Simulation summary

crystal; case; method; remark; result
alpha-cristobalite SiO2 (101) surface, single silanol coverage 4.9 /nm²; "reaction O-Zr(C5H5)(NMe2)2* → O-ZrH(C5H5)(NMe2)* + MeN=CH2 (β-hydride elimination; following O-H* + ZrCp(NMe2)3 → O-Zr(C5H5)(NMe2)2* + HNMe2; the grafted Zr is bonded to one O of the surface), slab model with a 1.63 nm² lateral cell"; r2SCAN+rVV10; -; "zero-point correction to the activation barrier -0.14 eV; zero-point correction to the reaction energy (to the separated products) -0.21 eV"
amorphous InGaZnO4 with 6.9 OH/nm²; "reaction O-H* + O-SiH3* → (O)2SiH2* + H2 (later ligand exchange; following O-H* + SiH3(NiPr2) → O-SiH3* + HNiPr2; the grafted Si is bonded to one O of the surface), slab model with a 1.16 nm² lateral cell"; r2SCAN+rVV10; one patch of a glass that a learned potential made; zero-point correction to the activation barrier -0.08 eV